{"formula": "Mg2CdZn3Te6 (magnesium cadmium zinc telluride)", "sg": "P1", "case": "In-on-Mg substitution (site 2 of 2), 1 of 4 replaced", "xc": "r²SCAN+rVV10", "remark": "doubtful", "total spin moment per cell [μ_B]": 0.331, "maximum local spin moment [μ_B]": 0.078}